First-principles data

At the r2SCAN level, HfNi4Pt (F-43m) shows a V/N of 12.6 Å^3/atom.

According to r2SCAN, La<sub>5</sub>IrSn<sub>2</sub> (Pbam, no. 55) has an interband imaginary permittivity ε″ at 3 eV of 11 and an interband imaginary permittivity ε″ at 5 eV of 9.3.